Computed values

[r²SCAN] B2 Be1 S4 (space group #84): cell volume per atom = 24 Å3/atom
[HSE06] Ga2 N2 O1 Zn1 (space group #156), temperature: 300, grain: 20: phonon thermal conductivity along c at 300 K from Boltzmann transport calculations with the HSE06 hybrid functional = 49.96 W/(m·K)
[r2SCAN+rVV10] Ge1 Se1 (space group #12): E_f = -0.2 eV per atom [measured: Ge1 Se1 (Pnma): formation enthalpy -50.3 kJ/mol (298.15 K)]
[HSE06] As1 Br1 Cd1 Hg1 (space group #51): calculated energy gap = 2.0 eV
[r²SCAN] B3 Fe1 Mn1 Ni2 (302) (space group #62): γ_surf = 2.6 J/m^2
[HSE06] Al1 Mn1 Si1 (space group #107): electron complexity factor (HSE06) = 2.8, HSE06 conduction-band effective mass in the light-mass direction = 0.98 m_0, HSE06 electron effective mass along the heaviest direction = 1.06 m_0, HSE06 minimum direct CB1–CB2 splitting near the CBM = 1.31 eV, assured electron complexity factor (HSE06) = 2.8, assured electron density-of-states effective mass (HSE06) = 2.02 m_0
[phonons alone in PBEsol, at 300 K, with spin-orbit coupling] TiAl3-type TaNi3: phonon contribution to the electrical resistivity at 300 K, including spin-orbit effects = 9.77 micro-ohm cm, electron λ_mfp (300 K, with SOC) = 14.2 nm
[Boltzmann equation in PET-MAD, on a structure that the potential relaxed and DFT didn't, with Al's mass set to 69.7] Al3 N3 O1 Zn1 (space group #156), temperature: 300, grain: 20, mass of: Al, mass: 69.7: average κL at 300 K (MLIP, BTE, one element's mass modified) = 80.20 W/(m·K), lattice thermal conductivity along the most conductive direction at 300 K from the Boltzmann transport equation (machine-learned potential, atomic mass of one element changed) = 95.03 W/(m·K), Boltzmann-transport lattice thermal conductivity κl along the poorest-conducting direction at 300 K from a machine-learned force field after mass substitution on one element = 50.54 W/(m·K), κ_lat anisotropy (max/min) at 300 K from the phonon BTE using an ML potential, with mass substitution on one element = 1.88, MLIP-BTE mean phonon thermal conductivity κph at 300 K with no isotopic disorder and the atomic mass of one element replaced = 83.34 W/(m·K), MLIP-BTE average phonon linewidth normalized by frequency at 300 K with mass substitution on one element = 0.50 %
[r2SCANh] Ag1 K1 S1 (space group #63): calculated Eg (direct) = 3.47 eV, calculated band gap with SOC = 3.05 eV, density = 3.71 g/cm3, signed distance to the hull of all other phases (positive above) = 11 meV per atom
[GGA-PBEsol] Li1 Nb3 (space group #123): G-modulus = 19 GPa, Young's modulus of elasticity = 51 GPa
[r²SCAN] Al3 La2 O5 Si3 Th2 (space group #166): net magnetic moment μ = 0.0 μB/atom
[r²SCAN] La2 N10 O1 Si6 Sr1 (space group #100): G-modulus = 98 GPa, Young's modulus of elasticity = 242 GPa
[r²SCAN] InGa2SnO6 (space group Pnnm): cell volume per atom = 12 Å3/atom
[r2SCAN+U] Cr3 Fe2 Hg4 In3 O16 (space group #166): largest atomic magnetic moment = 4.02 μ_B, magnetic polarization J = 0.00 T, energy gain of the FM state over the most stable alternative spin configuration = -19 meV per magnetic atom
[HSE06] Br6 Na1 Sc1 Sr1 (space group #163): cell volume per atom = 33 Å3/atom
[GGA-PBEsol] W9O22N2 (space group Cmmm): net magnetic moment μ = 0.0 μB/atom